Calculated properties

NTa (P-6m2), interstitial boron, other low-energy B position, CN = 3 (N), 1.70 Å to the nearest regular N lattice site by r²SCAN+rVV10 on rescaled r²SCAN geometries (remark: not checked against measurements) => relative energy (above r2SCAN's most stable site, which has B next to 1 N, host N displaced off the lattice sites; without zero-point energy) -0.04 eV
AlNi (Pm-3m), interstitial phosphorus, a further low-energy site, P surrounded by 4 Ni and 2 Al, offset 1.41 Å from the closest undisplaced Ni position by DFT (r2SCAN) (remark: not checked against measurements) => relative energy (above r2SCAN's most stable site, which has P next to 4 Ni and 4 Al; without zero-point energy) 0.00 eV
AlIr (Pm-3m), interstitial nitrogen, additional low-energy N_i geometry, neighbors Al ×4 and Ir ×2, nearest perfect-crystal Ir site 1.50 Å away by DFT (r2SCAN) (remark: not checked against measurements; the real crystal is probably full of vacancies, unlike this ideal one) => relative energy (above r2SCAN's most stable site, which has N next to 4 Al and 2 Ir; without zero-point energy) 0.01 eV
Al2Au (Fm-3m), interstitial chlorine, competing low-energy geometry with off-lattice host Al, Cl coordination: 2 Al + 2 Au, d(Cl–nearest ideal Al site) = 1.67 Å by RPBE on rescaled r²SCAN geometries (remark: not checked against measurements) => relative energy (above r2SCAN's most stable site, which has Cl next to 4 Al and 1 Au, host Au displaced off the lattice sites; without zero-point energy) 0.05 eV
SiTi (Pnma), interstitial oxygen, a further low-energy site, O surrounded by 4 Ti and 2 Si, offset 1.91 Å from the closest undisplaced Ti position by PBEsol on rescaled r²SCAN geometries (remark: not checked against measurements) => relative energy (above r2SCAN's most stable site, which has O next to 1 Si and 3 Ti; without zero-point energy) -0.05 eV
Si2Ti (Fddd), interstitial phosphorus, another low site, P takes a site of Si and pushes that atom out, P next to 3 Si and 4 Ti, host Si displaced off the lattice sites, 0.44 Å from the nearest ideal Si site by PBEsol on rescaled r²SCAN geometries (remark: not checked against measurements; a lower, broken-up form of the interstitial isn't counted) => relative energy (above r2SCAN's most stable site, which has P next to 4 Si and 4 Ti, host Si displaced off the lattice sites; without zero-point energy) -0.02 eV
Ni3Al (Pm-3m), interstitial Cl, another low site, Cl next to 6 Ni, host Ni displaced off the lattice sites, 1.21 Å from the nearest ideal Ni site by r²SCAN+rVV10 on rescaled r²SCAN geometries (remark: not checked against measurements; run without spin, though r2SCAN would give the crystal moments; the small cell strains the interstitial, raising its energy) => relative energy (above r2SCAN's most stable site, which has Cl next to 6 Ni; without zero-point energy) 0.00 eV
CoSi (P213), interstitial carbon, additional low-energy C_i geometry, neighbors Co ×3 and Si ×3, nearest perfect-crystal Si site 1.77 Å away by r²SCAN+rVV10 on rescaled r²SCAN geometries (remark: not checked against measurements) => relative energy (above r2SCAN's most stable site, which has C next to 2 Si and 3 Co; without zero-point energy) 0.05 eV